Simulation summary

KTiIO6 (P312) was studied in DFT (r2SCAN), where its energy above the ground-state hull equals 12 meV per atom, its atomization energy per atom equals 4.30 eV atom⁻¹, its ρ_calc equals 3.75 g cm⁻³ and its SOC-corrected formation energy equals -1.643 eV atom⁻¹.
monoclinic C6H6NO6PZn (No. 11) was studied in r²SCAN+rVV10, where its ρ_calc equals 2.23 g cm⁻³.
Within DFT (r2SCAN), BaMgGaAl2 (Imm2) is found to have a n(Ba 5p) per atom summed over filled states of 5.9, a centroid of the occupied Ba 5p PDOS (E_F = 0) of -13.42 eV, a n(Ga 4s) per atom summed over filled states of 1.3, a centroid of the occupied Ga 4s PDOS (E_F = 0) of -6.34 eV, a n(Ga 4p) per atom summed over filled states of 2.9 and a centroid of the occupied Ga 4p PDOS (E_F = 0) of -2.06 eV.
monoclinic VRh4Pt2 (No. 12) was studied in DFT (r2SCAN), where its DOS at the Fermi level equals 0.89 per eV per atom.